DFT results

CdSnP2 chalcopyrite / r²SCAN+rVV10 / lattice thermal conductivity along a at 300 K by the Boltzmann equation in r2SCAN: 16.71 W/(m K) / lattice thermal conductivity along b at 300 K by the Boltzmann equation in r2SCAN: 16.71 W/(m K) / lattice thermal conductivity along c at 300 K by the Boltzmann equation in r2SCAN: 16.97 W/(m K) / free path beyond which half of the heat is carried at 300 K by the Boltzmann equation in r2SCAN: 329.2 nm / mean lattice thermal conductivity with one isotope of each element at 300 K by the Boltzmann equation in r2SCAN: 17.56 W/(m K) / share of the heat-carrying phonons' scattering that is by four-phonon collisions at 300 K by the Boltzmann equation in r2SCAN: 18.3 % [experimental value: thermal conductivity = 14 W/(m K) (chalcopyrite, 300 K)]
Ga2 Si1 Te1 in I-42d / r²SCAN+rVV10 / lattice thermal conductivity along a at 300 K by the Boltzmann equation in r2SCAN: 12.75 W/(m K) / lattice thermal conductivity along b at 300 K by the Boltzmann equation in r2SCAN: 12.75 W/(m K) / lattice thermal conductivity along c at 300 K by the Boltzmann equation in r2SCAN: 11.13 W/(m K) / free path beyond which half of the heat is carried at 300 K by the Boltzmann equation in r2SCAN: 164.6 nm / mean lattice thermal conductivity with one isotope of each element at 300 K by the Boltzmann equation in r2SCAN: 12.60 W/(m K) / share of the heat-carrying phonons' scattering that is by four-phonon collisions at 300 K by the Boltzmann equation in r2SCAN: 10.3 %
Ba2 K2 O3 in C2/m / r²SCAN / lattice thermal conductivity along a at 300 K by the Boltzmann equation in r2SCAN: 1.65 W/(m K) / lattice thermal conductivity along b at 300 K by the Boltzmann equation in r2SCAN: 2.59 W/(m K) / lattice thermal conductivity along c at 300 K by the Boltzmann equation in r2SCAN: 1.46 W/(m K) / free path beyond which half of the heat is carried at 300 K by the Boltzmann equation in r2SCAN: 18.4 nm / mean lattice thermal conductivity with one isotope of each element at 300 K by the Boltzmann equation in r2SCAN: 1.87 W/(m K) / share of the heat-carrying phonons' scattering that is by four-phonon collisions at 300 K by the Boltzmann equation in r2SCAN: 9.0 %
lapieite (CuNiSbS3) / r²SCAN / lattice thermal conductivity along a at 300 K by the Boltzmann equation in r2SCAN: 2.33 W/(m K) / lattice thermal conductivity along b at 300 K by the Boltzmann equation in r2SCAN: 3.85 W/(m K) / lattice thermal conductivity along c at 300 K by the Boltzmann equation in r2SCAN: 2.19 W/(m K) / free path beyond which half of the heat is carried at 300 K by the Boltzmann equation in r2SCAN: 67.6 nm / mean lattice thermal conductivity with one isotope of each element at 300 K by the Boltzmann equation in r2SCAN: 2.82 W/(m K) / share of the heat-carrying phonons' scattering that is by four-phonon collisions at 300 K by the Boltzmann equation in r2SCAN: 8.7 %
Ag3 P11 in Cm / r²SCAN / lattice thermal conductivity along a at 300 K by the Boltzmann equation in r2SCAN: 2.25 W/(m K) / lattice thermal conductivity along b at 300 K by the Boltzmann equation in r2SCAN: 2.01 W/(m K) / lattice thermal conductivity along c at 300 K by the Boltzmann equation in r2SCAN: 1.77 W/(m K) / free path beyond which half of the heat is carried at 300 K by the Boltzmann equation in r2SCAN: 91.0 nm / mean lattice thermal conductivity with one isotope of each element at 300 K by the Boltzmann equation in r2SCAN: 1.98 W/(m K) / share of the heat-carrying phonons' scattering that is by four-phonon collisions at 300 K by the Boltzmann equation in r2SCAN: 7.7 %
Au2 O3 in Fdd2 / r²SCAN / lattice thermal conductivity along a at 300 K by the Boltzmann equation in r2SCAN: 51.10 W/(m K) / lattice thermal conductivity along b at 300 K by the Boltzmann equation in r2SCAN: 38.60 W/(m K) / lattice thermal conductivity along c at 300 K by the Boltzmann equation in r2SCAN: 19.14 W/(m K) / free path beyond which half of the heat is carried at 300 K by the Boltzmann equation in r2SCAN: 133.3 nm / mean lattice thermal conductivity with one isotope of each element at 300 K by the Boltzmann equation in r2SCAN: 36.30 W/(m K) / share of the heat-carrying phonons' scattering that is by four-phonon collisions at 300 K by the Boltzmann equation in r2SCAN: 4.5 %
Gd3AlO in Pm-3m / r²SCAN (remark: without scattering by electrons or spins; metallic, and in good metals electrons carry most of the heat; the lattice part leaves out scattering by electrons, so may be too high) / lattice thermal conductivity along a at 300 K by the Boltzmann equation in r2SCAN: 7.31 W/(m K) / lattice thermal conductivity along b at 300 K by the Boltzmann equation in r2SCAN: 7.31 W/(m K) / lattice thermal conductivity along c at 300 K by the Boltzmann equation in r2SCAN: 7.31 W/(m K) / mean lattice thermal conductivity with one isotope of each element at 300 K by the Boltzmann equation in r2SCAN: 7.47 W/(m K) / lattice thermal conductivity in its best direction at 300 K by the Boltzmann equation in r2SCAN: 7.31 W/(m K)
wurtzite-stannite Cu2ZnSiS4 / r²SCAN / lattice thermal conductivity along a at 300 K by the Boltzmann equation in r2SCAN: 7.73 W/(m K) / lattice thermal conductivity along b at 300 K by the Boltzmann equation in r2SCAN: 6.54 W/(m K) / lattice thermal conductivity along c at 300 K by the Boltzmann equation in r2SCAN: 8.38 W/(m K) / free path beyond which half of the heat is carried at 300 K by the Boltzmann equation in r2SCAN: 192.3 nm / mean lattice thermal conductivity with one isotope of each element at 300 K by the Boltzmann equation in r2SCAN: 7.61 W/(m K) / share of the heat-carrying phonons' scattering that is by four-phonon collisions at 300 K by the Boltzmann equation in r2SCAN: 14.0 %
Be1 Te2 Zn1 in P-4m2 / r²SCAN / lattice thermal conductivity along a at 300 K by the Boltzmann equation in r2SCAN: 21.32 W/(m K) / lattice thermal conductivity along b at 300 K by the Boltzmann equation in r2SCAN: 21.32 W/(m K) / lattice thermal conductivity along c at 300 K by the Boltzmann equation in r2SCAN: 17.69 W/(m K) / free path beyond which half of the heat is carried at 300 K by the Boltzmann equation in r2SCAN: 110.4 nm / mean lattice thermal conductivity with one isotope of each element at 300 K by the Boltzmann equation in r2SCAN: 22.05 W/(m K) / share of the heat-carrying phonons' scattering that is by four-phonon collisions at 300 K by the Boltzmann equation in r2SCAN: 10.9 %
As4 Ru1 in C2221 / r²SCAN / lattice thermal conductivity along a at 300 K by the Boltzmann equation in r2SCAN: 13.74 W/(m K) / lattice thermal conductivity along b at 300 K by the Boltzmann equation in r2SCAN: 10.47 W/(m K) / lattice thermal conductivity along c at 300 K by the Boltzmann equation in r2SCAN: 10.73 W/(m K) / free path beyond which half of the heat is carried at 300 K by the Boltzmann equation in r2SCAN: 70.6 nm / mean lattice thermal conductivity with one isotope of each element at 300 K by the Boltzmann equation in r2SCAN: 11.76 W/(m K) / share of the heat-carrying phonons' scattering that is by four-phonon collisions at 300 K by the Boltzmann equation in r2SCAN: 3.1 %
N3 Sr1 W1 in P1 / r²SCAN+rVV10 / lattice thermal conductivity along a at 300 K by the Boltzmann equation in r2SCAN: 9.57 W/(m K) / lattice thermal conductivity along b at 300 K by the Boltzmann equation in r2SCAN: 5.56 W/(m K) / lattice thermal conductivity along c at 300 K by the Boltzmann equation in r2SCAN: 5.42 W/(m K) / free path beyond which half of the heat is carried at 300 K by the Boltzmann equation in r2SCAN: 34.3 nm / mean lattice thermal conductivity with one isotope of each element at 300 K by the Boltzmann equation in r2SCAN: 7.19 W/(m K) / share of the heat-carrying phonons' scattering that is by four-phonon collisions at 300 K by the Boltzmann equation in r2SCAN: 8.5 %
Hg2Ge2AsP3 in C2 / r²SCAN+rVV10 / lattice thermal conductivity along a at 300 K by the Boltzmann equation in r2SCAN: 1.93 W/(m K) / lattice thermal conductivity along b at 300 K by the Boltzmann equation in r2SCAN: 2.02 W/(m K) / lattice thermal conductivity along c at 300 K by the Boltzmann equation in r2SCAN: 2.05 W/(m K) / free path beyond which half of the heat is carried at 300 K by the Boltzmann equation in r2SCAN: 43.6 nm / mean lattice thermal conductivity with one isotope of each element at 300 K by the Boltzmann equation in r2SCAN: 1.99 W/(m K) / share of the heat-carrying phonons' scattering that is by four-phonon collisions at 300 K by the Boltzmann equation in r2SCAN: 22.3 %
Cu2 Ga1 S3 in Cc / r²SCAN (remark: without scattering by electrons; metallic, and in good metals electrons carry most of the heat; the lattice part leaves out scattering by electrons, so may be too high) / lattice thermal conductivity along a at 300 K by the Boltzmann equation in r2SCAN: 17.00 W/(m K) / lattice thermal conductivity along b at 300 K by the Boltzmann equation in r2SCAN: 15.89 W/(m K) / lattice thermal conductivity along c at 300 K by the Boltzmann equation in r2SCAN: 18.26 W/(m K) / mean lattice thermal conductivity with one isotope of each element at 300 K by the Boltzmann equation in r2SCAN: 17.07 W/(m K) / lattice thermal conductivity in its best direction at 300 K by the Boltzmann equation in r2SCAN: 18.38 W/(m K)
Cr1 S3 Si1 in R-3 / r²SCAN+rVV10 (remark: without scattering by spins) / lattice thermal conductivity along a at 300 K by the Boltzmann equation in r2SCAN: 47.22 W/(m K) / lattice thermal conductivity along b at 300 K by the Boltzmann equation in r2SCAN: 47.22 W/(m K) / lattice thermal conductivity along c at 300 K by the Boltzmann equation in r2SCAN: 2.96 W/(m K) / mean lattice thermal conductivity with one isotope of each element at 300 K by the Boltzmann equation in r2SCAN: 33.12 W/(m K) / lattice thermal conductivity in r2SCAN with dispersion forces at 300 K in the best direction: 47.2 W/(m K)
Sr4Ta2O9 in P-3c1 / r²SCAN / lattice thermal conductivity along a at 300 K by the Boltzmann equation in r2SCAN: 1.69 W/(m K) / lattice thermal conductivity along b at 300 K by the Boltzmann equation in r2SCAN: 1.69 W/(m K) / lattice thermal conductivity along c at 300 K by the Boltzmann equation in r2SCAN: 2.07 W/(m K) / free path beyond which half of the heat is carried at 300 K by the Boltzmann equation in r2SCAN: 10.2 nm / mean lattice thermal conductivity with one isotope of each element at 300 K by the Boltzmann equation in r2SCAN: 1.83 W/(m K) / share of the heat-carrying phonons' scattering that is by four-phonon collisions at 300 K by the Boltzmann equation in r2SCAN: 6.3 %
CaLu2O4 in Pnma / r²SCAN / lattice thermal conductivity along a at 300 K by the Boltzmann equation in r2SCAN: 2.02 W/(m K) / lattice thermal conductivity along b at 300 K by the Boltzmann equation in r2SCAN: 5.18 W/(m K) / lattice thermal conductivity along c at 300 K by the Boltzmann equation in r2SCAN: 2.05 W/(m K) / free path beyond which half of the heat is carried at 300 K by the Boltzmann equation in r2SCAN: 14.9 nm / mean lattice thermal conductivity with one isotope of each element at 300 K by the Boltzmann equation in r2SCAN: 3.09 W/(m K) / share of the heat-carrying phonons' scattering that is by four-phonon collisions at 300 K by the Boltzmann equation in r2SCAN: 13.6 %